First-principles data

[GW (G0W0 from HSE06)] PbSn2Te3 in P-3m1: calculated band gap = 0.60 eV
[r2SCAN+SOC] Al₃Co₂W₃ in P6̄2m, No. 189, under biaxial strain of -2.4% in the (112̄0) plane: calculated band gap = 0.00 eV